DFT results

Gd3As2Bi [P-3m1] was studied in HSE06 (remark: without LO-TO splitting), where its highest zone-center phonon frequency equals 185 cm-1.

Within r2SCAN, Ga5P2As2Sb [R3m] (at 3 GPa) is found to have a volume of 22.0 Å³/atom.